DFT results

At the DFT (r2SCAN) level, the (30-31) facet of CaCu5-type ThNi<sub>5</sub> shows a workfunction of 4.0 eV.
According to DFT (r2SCAN), the (010) surface of Sc2Pt3Si5 (space group Cmc21) has a workfunction of 4.4 eV.